First-principles data

According to r2SCAN+rVV10, amorphous Si89Ca11 oxynitride with 52% N (remark: a learned potential made the glass) has a density of 2.820 g/cm³, a Young's modulus of 154 GPa, a mean coordination of the cations of 4.26, a mean bond length of 1.821 Å and a formation energy of -1.96 eV/atom.
According to r²SCAN, Sn0.55Zn0.19Si0.18Al0.08O1.77 glass (remark: a learned potential made the glass) has a static dielectric constant of 11.4.
According to r2SCAN with HSE06's shift, amorphous Hf37Zr36Y27 oxide (remark: a learned potential made the glass) has a calculated Tauc gap of 5.23 eV and a refractive index at 633 nm of 2.097.
At the r2SCAN+rVV10 level, Zn0.54In0.35W0.11O1.395 glass (remark: a learned potential made the glass) shows a density of 6.504 g/cm³, a Young's modulus of 98.4 GPa, a mean coordination of the cations of 4.92, a mean bond length of 2.047 Å and a formation energy of -1.77 eV/atom.
According to r2SCAN with HSE06's shift, Ti0.85Bi0.15O1.925 glass (remark: a learned potential made the glass) has a calculated Tauc gap of 3.80 eV and a refractive index at 633 nm of 2.442.
According to r2SCAN with HSE06's shift, Ge15Se41Te44 glass (remark: a learned potential made the glass; this method failed a lab check: Tauc gap, between like materials) has a calculated Tauc gap of 0.888 eV.
At the r²SCAN level, Si0.3Zn0.3Ga0.2Ge0.2O1.6 glass (remark: a learned potential made the glass) shows a static dielectric constant of 8.06.
According to r2SCAN+rVV10, La0.46Hf0.36Si0.18O1.77 glass (remark: a learned potential made the glass) has a density of 6.717 g/cm³, a Young's modulus of 94.5 GPa, a mean coordination of the cations of 6.26, a mean bond length of 2.262 Å and a formation energy of -3.63 eV/atom.
At the r²SCAN level, Zr0.86Ti0.14O2 glass (remark: a learned potential made the glass) shows a static dielectric constant of 23.1.
According to r²SCAN, non-crystalline Cu23Mo77 (remark: a learned potential made the glass) has a density of 9.730 g/cm³, a mean coordination of 12.7, a mean bond length of 2.812 Å and a formation energy of 0.348 eV/atom.
According to r²SCAN, Hf0.71Si0.29O2 glass (remark: a learned potential made the glass) has a static dielectric constant of 13.4.
At the r2SCAN+rVV10 level, Sn0.5Ge0.27Ga0.14Hf0.09O1.93 glass (remark: a learned potential made the glass) shows a density of 6.138 g/cm³, a Young's modulus of 109 GPa, a mean coordination of the cations of 5.45, a mean bond length of 1.999 Å and a formation energy of -1.92 eV/atom.